Simulation summary

| formula | system | functional | a_iso(¹⁷O) [MHz] | uniaxial hyperfine constant b of the oxygen-17 nucleus (A∥ = a + 2b) [MHz] | quadrupolar coupling constant χ of oxygen-17 [MHz] | N↑ − N↓ in the atom's Voronoi cell [electrons] |
|---|---|---|---|---|---|---|
| monoclinic HfO2 | nitrogen–calcium complex (NO–CaHf), charge 0, spin 1/2, on the O site with 3 Hf at a mean 2.08 Å, about C1 symmetry, nucleus: O with 4 Hf at 2.15 to 2.27 Å, 3.6 Å from the atom with the most spin | PBEsol on HSE06 geometries | -3.17 | -1.29 | -0.79 | 0.007 |